| Crystal | Symmetry | System | Functional | Remark | Result |
|---|---|---|---|---|---|
| hydroxylated monoclinic HfO2(-111), with 2.3 terminal OH and 2.3 bridging OH per nm² | - | ordered monolayer of the silanetriol C12H28O3Si (O-H* + R-Si(OH)3 → O-Si(OH)2R* + H2O, R = dodecyl), 2.29 molecules per nm², 1 per cell | r2SCAN+rVV10 on rev-vdW-DF2 geometries | not checked against measurements; the silanes aren't cross-linked; protons moved, so the layer isn't quite the equation's product; includes a rearrangement of the surface | average reaction energy per adsorbate (uncoated surface and gas as reference, negative = favourable) -2.63 eV |
| ordinary Si–N bond near the interface between the Si3N4 film and the polar surfaces of Al0.25Ga0.75N | - | 1.1 Å into the amorphous Si3N4 from interface 2, the N face, (000-1), of Al0.25Ga0.75N against Si3N4, total charge 0, reaction: among the atoms of Si-N + a free H atom, a step that forms N-H | HISS | one path at one site in one model; a more direct path may be much lower; an end point may not be fully relaxed; more than one step, with one saddle converged; not checked against measurements | TS energy vs. the neutral site alone plus a free H atom -0.11 eV |
| HfSi | #62 | vacancy-carbon pair (V_Hf–C_i) | r2SCAN | another form may be the real one | defect relaxation volume (192-site supercell) -0.6 Å3; d_min(defect–Si) 1.97 angstrom; C defect to vacant-site-center distance 1.72 angstrom; net atomic charge of the C defect atom from Bader analysis -2.19 e |
| cubic rocksalt (B1) GaN with zinc and tin substituting 16.7% and 16.7% of the cations, respectively | - | relaxed lattice parameters and positions (zero stress), one Ga32Zn8Sn8N48 SQS, no configurational averaging | r2SCAN+rVV10 | - | average AIM (Bader) charge of Ga 1.73 e; average AIM (Bader) charge of Sn 2.22 e; average AIM (Bader) charge of Zn 1.20 e; average AIM (Bader) charge of N -1.73 e |
| α-quartz GeO2 | - | vacancy-aluminum pair (V_O–Al_Ge), lowest-energy structure taken separately for each charge | r2SCAN | not checked against measurements | (+/0) defect level above the top of the valence band 2.51 eV; pressure coefficient of the (+1/0) charge transition level with respect to the valence band edge 65 meV/GPa; pressure coefficient of the depth of the (+1/0) charge transition level below the conduction band edge -23 meV/GPa |
| wurtzite GaN | - | vacancy-calcium pair (V_Ga–Ca_Ga), net magnetization 2 μB (q = -2), 1 μB (q = -3) | HSE06 | one charge is never the lowest (negative U); the pair isn't bound at some charges; from an extrapolated curve; such barriers missed their lab check, and real ones can be far lower | E_b,n (classical, CC diagram, q = -2 before capture) 0.12 eV; height of the crossing point above the initial-state minimum in the configuration coordinate diagram, hole capture at q = -3 1.97 eV |
| amorphous mixed oxide of indium, gallium and zinc in the atomic proportions 1:3:6 | - | Ga atom (bonded to 4 O; 2.78 Å from the defect) at an O vacancy (charge +2; the missing O was bonded to 1 Ga and 2 Zn; nearest metals Zn at 1.8 Å, Ga at 2.4 Å, Zn at 2.5 Å, Zn at 2.7 Å and Ga at 2.8 Å) | r2SCAN | not checked against measurements; a learned potential made the glass; includes a lasting rearrangement of the glass; without the cell's charged background, about 0.2 eV higher per unit of positive charge; with the core hole its sign may differ | initial-state Ga 1s core-level binding energy shift relative to the Ga average in the defect-free film 0.07 eV; ΔE_B(Ga 1s, initial state) with respect to the same site in the defect-free cell -0.07 eV |
| first transition state in the aqueous cleavage of the Si-O bond of Si(OH)3-OSi(CH3)3 (a cluster model of a silylated oxide or low-k film) by HF | - | 3 further explicit waters, etchant at 1 mol/L, associative path; at this point: Si-F forms and 2 H transfers | B3LYP-D4/C-PCM | - | r(Si–O_leaving) 1.641 angstrom; magnitude of the imaginary wavenumber 505 cm⁻¹; r(Si–F, forming) 1.891 angstrom; forming bond–leaving group bond angle 86 ° |
| a Si vacancy near the interface of nitrided SiO2 on the polar faces of 4H-SiC | - | 6.4 Å into the 4H-SiC from interface 2, the C face, (000-1), of 4H-SiC against nitrided SiO2, at a site bonded to 4 C | TASK | one site in one model; shallow levels aren't counted; the defect moves or rebonds away from this site | stable charge state q at E_F = E_V (4H-SiC) 2 e; thermodynamically stable charge state with the Fermi level at the 4H-SiC CBM -4 e |
| monoclinic ZrO2 | #14 | niobium-calcium pair (Nb_Zr–Ca_Zr), lowest-energy structure taken separately for each charge | DD-r2SCAN | the supercell may bias an open shell's anisotropy; not checked against measurements | dΔE_f/dε for (001) in-plane biaxial strain (positive in tension), q = -2, ε_F = 0 at the VBM -174 meV/%; ∂E_form/∂ε for [100] uniaxial loading with free lateral relaxation, tensile strain positive, charge -2, Fermi energy at the VBM -118 meV/% |
| CoAl | #221 | relaxed [100] tensile loading at a fixed hydrostatic pressure of 4 GPa, with the pressurized crystal as the stress and strain reference | r2SCAN | run without spin, though a magnetic state lies lower at the highest stress | transverse strain along [010] at 1% tensile strain -0.3 %; transverse strain along [010] at 2.5% tensile strain -0.7 %; transverse strain along [010] at 5% tensile strain -1.4 %; transverse strain along [010] at 7.5% tensile strain -2.2 %; transverse strain along [010] at 10% tensile strain -2.9 %; transverse strain along [010] at 12.5% tensile strain -3.6 % |
| sapphire (Al2O3) | - | yttrium-gallium pair (Y_Al–Ga_Al), lowest-energy structure taken separately for each charge | HSE06 | not checked against measurements | relaxation volume in charge state -2 with the Fermi level at the valence band maximum 30.1 Å3; Ω_rel for q = -2 with E_F at the conduction-band minimum 13.7 Å3; dΔE_f/dε for (001) in-plane biaxial strain (positive in tension), q = -2, ε_F = 0 at the VBM -1019 meV/%; ∂E_form/∂ε for [100] uniaxial loading with free lateral relaxation, tensile strain positive, charge -2, Fermi energy at the VBM -357 meV/% |
| indium gallium oxide (amorphous, 1 In per 5 Ga) | - | Ga atom (bonded to 5 O at 1.82 to 2.03 Å), pristine, quenched model 5 | r2SCAN with semicore states | such values missed their lab check; a learned potential made the glass | ⁷¹Ga QCC (C_Q) -13.2 MHz |
| Al(CH3)2Br* on Al-terminated D0₂₃ (tI16) ZrAl3(110) | - | - | rev-vdW-DF2 | some starts fell apart, so it may be short-lived | change in zero-point vibrational energy (ZPVE) upon adsorption 0 eV; total net Bader charge summed over the adsorbate atoms -1.05 e; Δφ on adsorption at 1.47 nm² per adsorbate 0.08 eV; highest harmonic vibrational frequency of the adsorbate 3008 cm⁻¹ |
| gallium zinc oxide (amorphous, 2 Ga per 1 Zn) | - | O atom (neighbours Ga at 1.84 Å (which has 4 O), Ga at 1.94 Å (4 O), Zn at 2.08 Å (4 O); 2.67 Å from the defect) at an O vacancy holding two H (charge +1; as H2; the missing O was bonded to 2 Ga and 2 Zn; nearest metals Ga at 2.2 Å, Ga at 2.3 Å, Zn at 2.3 Å, Zn at 2.4 Å and Zn at 3.4 Å) | LAK on r2SCAN geometries | not checked against measurements; a learned potential made the glass; this form is never the stable one in HSE06 | A_iso(¹⁷O) -70.2 MHz; smallest-magnitude principal value of the ¹⁷O hyperfine tensor -62.1 MHz; principal ¹⁷O hyperfine coupling constant of intermediate magnitude -62.3 MHz; largest-magnitude principal value of the ¹⁷O hyperfine tensor -86.2 MHz |
| anatase-type TiO2 containing 2 interstitial H and 1 Ti-site Pb for every 16 formula units | - | lowest-energy config. found, stress = 0, SG C2, ideal anatase axes, a ≤ b, single domain, const. strain, T = 0 K | LDA | the same calculation in r2SCAN+rVV10 missed its lab check | ΔD/(ε_0 ΔE) along b between E = ±1 MV/cm 39.4; P_ind along b (E = 1 MV/cm, stiffer sense) 3.38 μC/cm2; ESD at 1 MV/cm along b (stiffer bias polarity) 1.68 J/cm³; induced polarization along b at 1 MV/cm for the field polarity with the larger response 3.42 μC/cm2; energy-storage density W at E = 1 MV/cm (E ∥ b, softer polarity) 1.71 J/cm³ |
| indium zinc oxide (amorphous, 1 In per 2 Zn) | - | In atom (bonded to 6 O at 2.15 to 2.38 Å), pristine, quenched model 4 | LAK on r2SCAN geometries | such values missed their lab check, which had only other elements; a learned potential made the glass | ¹¹⁵In quadrupolar coupling constant C_Q -103 MHz |
| COOH adsorbed on Ru(0001) precovered with 0.6 cymene per nm² | - | 1.59 nm² cell, cymene: p-cymene | optB88-vdW//rev-vdW-DF2 | the same calculation in rev-vdW-DF2 missed its lab check on clean surfaces | formation energy relative to H2O(g), CH4(g) and H2(g) 0.81 eV |
| AlN | #186 | (11-22) cleavage, wurtzite structure, corrugated cleavage surface, 0.31 Å interlock between the halves, Al and N terminations | r2SCAN | this cut was chosen for its relaxed work, and a flat one may break fewer bonds | energy per unit area to pull the two half-crystals rigidly apart by 0.15 Å 0.231 J/m^2; energy per unit area to pull the two half-crystals rigidly apart by 0.3 Å 0.809 J/m^2; energy per unit area to pull the two half-crystals rigidly apart by 0.45 Å 1.591 J/m^2; energy per unit area to pull the two half-crystals rigidly apart by 0.6 Å 2.470 J/m^2; energy per unit area to pull the two half-crystals rigidly apart by 0.64 Å 2.711 J/m^2; energy per unit area to pull the two half-crystals rigidly apart by 0.8 Å 3.663 J/m^2 |
| amorphous LaAlO3 | - | reaction Al-O + H2 → Al-H + H-O of one molecule with one Al-O bond, at one 1.81 Å bond picked as typical, with the attacked Al bonded to 5 O, and the leaving O to 2 Al and 1 La at angles of 114° and 125° to the bond | transition-state theory on r2SCAN+rVV10 | not checked against measurements; a learned potential made the glass; other bonds change too; the search is unsure in glasses with a metal; includes the molecule's move from another atom, where it may react more easily; the attacked bond doesn't fully break; no tunnelling or back reaction | log₁₀ k (k in s⁻¹, from the reactant complex, 400 °C) 1.7; log₁₀ k (k in s⁻¹, from the reactant complex, 900 °C) 6.5 |
| amorphous In-Ga-Zn oxide (In:Ga:Zn = 2:3:1) | - | O atom (bonded to 1 In and 2 Ga; to 1 In and 3 Ga without the defect; 2.60 Å from the defect) at an O vacancy holding one H (charge -1; as H on metal; the missing O was bonded to 1 In, 2 Ga and 1 Zn; nearest metals Zn at 1.6 Å, Ga at 2.0 Å, Ga at 2.1 Å, In at 2.5 Å and Ga at 2.9 Å) | LAK on r2SCAN geometries | such values missed their lab check; a learned potential made the glass; it may ionize in a larger cell; metals trap two of the electrons, and in HSE06 such forms are almost never as stable as charge +1 | ¹⁷O C_Q -4.58 MHz |
| Cu2O | #224 | substitutional magnesium on the copper site (Mg_Cu), M_tot = 1 μ_B at q = 0, M_tot = 0 μ_B at q = -1, metastable state at q = 0 | HISS | such barriers missed their lab check, and real ones can be far lower | E_b (Marcus), electron capture, q = 0 0.19 eV |
| rhombohedral Bi2Se3 | #166 | substitutional lithium on the bismuth site (Li_Bi) | HSE06 | spin-orbit coupling matters here, and is left out; a charge may not be stable; this method missed its lab check | (2+/2−) defect level above the top of the valence band 0.08 eV; (2+/2−) defect level below the bottom of the conduction band 0.76 eV |
| zinc-blende SiGe | F-43m | vacancy of Ge next to interstitial H, an ordered alloy, net spin 0 μB at charge -1 and 1 μB at charge -2 | HSE06 | the same atoms are lower as another defect; the spin is unsure; such energies were too low in their lab check | E_abs for electron photoemission to the conduction band from q = -2 (vertical) 0.30 eV; vertical emission energy for radiative hole capture at charge state -2 0.79 eV |
| free sheet of graphene | - | one impact of a neutral 50 eV Ar atom, incident along the normal, on a line that passes 0.76 Å from C at the top and 0.86 Å from C at the top, slab at 0 K | r2SCAN molecular dynamics | one trajectory, not a mean | closest-approach distance r_min of the projectile to any carbon atom 1.42 angstrom; maximum C recoil energy in the slab 7.56 eV |
| Ta–Pb pair (neutral atoms, isolated) | - | lowest potential curve found, separated-atom asymptote set to zero | scalar-relativistic Hartree-Fock | not checked against measurements | interatomic potential energy U(r) at r = 1 Å 347.9 eV; interatomic potential energy U(r) at r = 1.1 Å 224.9 eV |
| amorphous Ga2O3 (a-Ga2O3) | - | O atom (bonded to 4 Ga at 1.91 to 2.25 Å), pristine, quenched model 5 | r2SCAN with semicore states | such values missed their lab check; a learned potential made the glass; the sign means little, as η is near 1 | ¹⁷O C_Q 2.22 MHz |
| amorphous mixed oxide of indium, gallium and zinc in the atomic proportions 3:1:1 | - | O atom (neighbours Ga at 1.94 Å (which has 4 O), Zn at 2.06 Å (4 O), In at 2.20 Å (5 O), In at 2.40 Å (5 O); 2.63 Å from the defect) at an O vacancy (charge +2; the missing O was bonded to 3 In; nearest metals In at 2.2 Å, In at 2.5 Å, In at 3.1 Å, Ga at 3.5 Å and In at 3.5 Å), 1 eV broadening, energies calibrated against the measured ZnO peak | r2SCAN with half a core hole | such values missed their lab check; a learned potential made the glass | E_onset (O K-edge, σ = 0.25 Mb) 531.06 eV; E_centroid (O K-edge XAS, 528–548 eV) 538.36 eV; O K-edge XAS peak position (1st of 2 peaks) 534.1 eV; absorption peak position E_peak at the O K edge (peak 2 of 2) 538.3 eV |
| W monomer on Al(111) with a quarter of the first-layer atoms replaced by Mn | - | - | transition-state theory on RPBE | not checked against measurements; the search for paths was incomplete; a lower site may have been missed; the adatom is metastable, as it's lower once it enters or rearranges the surface; the adatom is partly embedded, or the surface buckles under it; the added element's arrangement is assumed; the prefactor is assumed, and may be tenfold off | single-path hopping rate in the most favourable direction at 25 °C 1.3e-30 s⁻¹; single-path hopping rate in the most favourable direction at 100 °C 6.1e-22 s⁻¹; single-path hopping rate in the most favourable direction at 250 °C 5.2e-12 s⁻¹; single-path hopping rate in the most favourable direction at 400 °C 1.7e-06 s⁻¹ |
| β-Si3N4(0001) surface bearing 6.0 OH and 6.0 NH per nm², with 1.3 HF per nm² adsorbed | - | 1.50 nm² surface cell | rev-vdW-DF2//r2SCAN+rVV10 | a rebuilt layer, which a real surface needn't reach; the starting surface has a lower form | ΔE_vac vs. the unmodified surface (referenced to the potential deep in the slab) -1.11 eV |
| Mn segregated to the coincidence interface between Mo(110) and N-terminated wurtzite AlN(000-1) | - | 1 solute per 0.84 nm², 6:5 surface unit cell match, twist angle 19.5°, AlN strain 1.4% and -0.6% | RPBE | not checked against measurements; an idealized interface, with no sites tried inside the AlN | lowest segregation energy, referenced to a substitutional site in bulk Mo (negative values favour segregation) -0.52 eV |
| a-SiO2 terminated by OH at an areal density of 4.1 nm⁻² | - | band of the Si-O stretch of OH bonded to Si (the 2nd highest in wavenumber of 3 such; one mode per cell) at the reacting site after the step (O)2Hf(NEtMe)2* + H2O → (O)2Hf(NEtMe)(OH)* + HNEtMe (earlier: Hf(NEtMe)4 binds at O-H and loses NEtMe as HNEtMe, then the grafted group loses NEtMe as HNEtMe to another O-H), cell area 1.5 nm² | PBEsol | one small patch, and a learned potential made the glass; the product may have lower forms | bond length averaged over the stretching bonds 1.602 angstrom |